Si-I, substitutional Tc (TcSi), energetically preferred configuration in each charge state
functional: r²SCAN
diagonal component of the isotropic elastic dipole tensor, P_11 = P_22 = P_33 (charge state +1, E_F at VBM, positive for lattice expansion): 1.8 eV

zinc-blende SiGe, P at the Si position (PSi), ordered alloy, lowest-energy configuration for each charge state
functional: r²SCAN
remark: the same atoms are lower as another defect; not checked against measurements
diagonal component of the isotropic elastic dipole tensor, P_11 = P_22 = P_33 (charge state +1, E_F at VBM, positive for lattice expansion): -0.3 eV

3C-SiC [#216], interstitial Ag (Ag_i), at the energy minimum of the migration path
functional: r²SCAN
remark: a rival form or path lies close; not checked against measurements
diagonal component of the isotropic elastic dipole tensor, P_11 = P_22 = P_33 (charge state +1, E_F at VBM, positive for lattice expansion): 28.3 eV

Pt [#225], substitutional Zr (ZrPt)
functional: GGA-PBEsol
remark: this method missed its lab check
elastic dipole P, with P_ij = P δ_ij (positive for expansion of the host): 7.2 eV

δ-TiN, Cl at the N position (ClN)
functional: r²SCAN
remark: not checked against measurements
elastic dipole P, with P_ij = P δ_ij (positive for expansion of the host): 22.1 eV

Al [#225], substitutional Mo (MoAl)
functional: r²SCAN
remark: the same calculation in PBEsol missed its lab check
elastic dipole P, with P_ij = P δ_ij (positive for expansion of the host): -1.6 eV

cubic BAs [F-43m], Si on B's site, in its lowest form at each charge
functional: DD-r²SCAN
remark: not checked against measurements
diagonal component of the isotropic elastic dipole tensor, P_11 = P_22 = P_33 (charge state +1, E_F at VBM, positive for lattice expansion): 12.7 eV

cubic GaP, interstitial Al (Al_i), at the energy minimum of the migration path
functional: r²SCAN
remark: not checked against measurements
diagonal component of the isotropic elastic dipole tensor, P_11 = P_22 = P_33 (charge state +3, E_F at VBM, positive for lattice expansion): 12.5 eV

bcc Ta, substitutional Mg (MgTa)
functional: RPBE
remark: the same calculation in PBEsol missed its lab check
elastic dipole P, with P_ij = P δ_ij (positive for expansion of the host): 2.1 eV

L12 ScAl3, Cd at the Sc position (CdSc)
functional: RPBE
remark: not checked against measurements
elastic dipole P, with P_ij = P δ_ij (positive for expansion of the host): 3.8 eV

NiSi2 [#225], Nb at the Ni position (NbNi)
functional: GGA-PBEsol
remark: not checked against measurements
elastic dipole P, with P_ij = P δ_ij (positive for expansion of the host): 13.2 eV

B2 AlNi [#221], Sc at the Al position (ScAl)
functional: RPBE
remark: not checked against measurements
elastic dipole P, with P_ij = P δ_ij (positive for expansion of the host): 7.4 eV

face-centered cubic Co, substitutional Cr (CrCo)
functional: GGA-PBEsol
remark: the same calculation in RPBE missed its lab check
elastic dipole P, with P_ij = P δ_ij (positive for expansion of the host): -1.0 eV

zinc-blende GaAs [#216], interstitial Li (Li_i), at the energy minimum of the migration path
functional: r²SCAN
remark: a rival form or path lies close; this method missed its lab check
diagonal component of the isotropic elastic dipole tensor, P_11 = P_22 = P_33 (charge state +1, E_F at VBM, positive for lattice expansion): 4.3 eV

Ni [#225], interstitial H (H_i), at the energy minimum of the migration path
functional: GGA-PBEsol
remark: the same calculation in RPBE missed its lab check
elastic dipole P, with P_ij = P δ_ij (positive for expansion of the host): 3.1 eV

B2 AlRu [#221], Ir at the Al position (IrAl)
functional: r²SCAN
remark: not checked against measurements
elastic dipole P, with P_ij = P δ_ij (positive for expansion of the host): 4.0 eV

bcc Fe, substitutional Mn (MnFe)
functional: RPBE
remark: this method missed its lab check
elastic dipole P, with P_ij = P δ_ij (positive for expansion of the host): 4.2 eV

fluorite-type CoSi2, Ge at the Si position (GeSi)
functional: RPBE
remark: not checked against measurements
elastic dipole P, with P_ij = P δ_ij (positive for expansion of the host): 3.4 eV

B1 TiC, Zr at the Ti position (ZrTi)
functional: RPBE
remark: not checked against measurements
elastic dipole P, with P_ij = P δ_ij (positive for expansion of the host): 9.4 eV

B1 MgO, Pt at the Mg position (PtMg), energetically preferred configuration in each charge state
functional: r²SCAN
remark: not checked against measurements
diagonal component of the isotropic elastic dipole tensor, P_11 = P_22 = P_33 (charge state +2, E_F at VBM, positive for lattice expansion): 5.7 eV

fcc Ir, substitutional Li (LiIr)
functional: RPBE
remark: the same calculation in PBEsol missed its lab check
elastic dipole P, with P_ij = P δ_ij (positive for expansion of the host): -5.3 eV

C-type Y2O3, interstitial Na (Na_i), at the energy minimum of the migration path
functional: HSE
remark: a rival form or path lies close; not checked against measurements
diagonal component of the isotropic elastic dipole tensor, P_11 = P_22 = P_33 (charge state +1, E_F at VBM, positive for lattice expansion): 6.3 eV

rock-salt TaC, In at the Ta position (InTa)
functional: RPBE
remark: not checked against measurements
elastic dipole P, with P_ij = P δ_ij (positive for expansion of the host): 8.8 eV

Ag [Fm-3m], Fe on Ag's site
functional: r²SCAN
remark: a doubtful electronic state; the same calculation in PBEsol missed its lab check
elastic dipole P, with P_ij = P δ_ij (positive for expansion of the host): -2.2 eV

diamond (C), substitutional Rh (RhC), energetically preferred configuration in each charge state
functional: DD-r²SCAN
diagonal component of the isotropic elastic dipole tensor, P_11 = P_22 = P_33 (charge state +1, E_F at VBM, positive for lattice expansion): 33.9 eV

BN [F-43m], Zn on B's site, in its lowest form at each charge
functional: r²SCAN
remark: not checked against measurements
diagonal component of the isotropic elastic dipole tensor, P_11 = P_22 = P_33 (charge state -1, E_F at VBM, positive for lattice expansion): 24.3 eV

diamond-cubic Ge [Fd-3m], interstitial Zn, in the lowest form on its migration path
functional: HSE
remark: the same calculation in r2SCAN missed its lab check
diagonal component of the isotropic elastic dipole tensor, P_11 = P_22 = P_33 (charge state +2, E_F at VBM, positive for lattice expansion): 7.6 eV

zinc-blende AlAs, Al vacancy (VAl), energetically preferred configuration in each charge state
functional: r²SCAN
remark: the spin is unsure; not checked against measurements
isotropic elastic dipole in charge state 0 (positive for lattice expansion): -2.4 eV

Au [Fm-3m], interstitial B, in the lowest form on its migration path
functional: RPBE
remark: the same calculation in PBEsol missed its lab check
elastic dipole P, with P_ij = P δ_ij (positive for expansion of the host): 8.3 eV

W [Im-3m], vanadium (V, which isn't a vacancy) on W's site
functional: RPBE
remark: the same calculation in PBEsol missed its lab check
elastic dipole P, with P_ij = P δ_ij (positive for expansion of the host): -4.6 eV

Rh [#225], substitutional Re (ReRh)
functional: GGA-PBEsol
remark: this method missed its lab check
elastic dipole P, with P_ij = P δ_ij (positive for expansion of the host): 1.6 eV

Cu [#225], substitutional S (SCu)
functional: GGA-PBEsol
remark: this method missed its lab check
elastic dipole P, with P_ij = P δ_ij (positive for expansion of the host): 3.3 eV